In$_{7}$Ag [#187]; vdW-DF-cx; DOS within ~0.4 eV of E$_{F}$ 0.444 states/eV per atom
Pd$_{2}$CuIn [#123], neutral Cu antisite on the Pd site (Cu$_{\mathrm{Pd}}$), relative to the pure elements, supercell of 32 atoms; DFT-HSE06 (remark: doubtful: it includes the strain energy of another functional's geometry); formation enthalpy 1.1 eV
NbW$_{3}$S$_{6}$Se$_{2}$ [#156], P incorporated on the Se sublattice (P$_{\mathrm{Se}}$) (site 2 of 2), 1 in every 8 substituted; r2SCAN+D3(BJ); DOS within ~0.4 eV of E$_{F}$ 0.282 states/eV per atom
Ta$_{5}$Ga$_{3}$, film, in (100) orientation,, around 10 angstroms thick, outermost gallium swapped out for indium; DFT-PBEsol; ⟨d$_{NN}$⟩ 2.644 angstrom; thickness excluding van der Waals radii 9.413 angstrom; nearest-neighbour separation between a substitutional atom and the host film 2.789 angstrom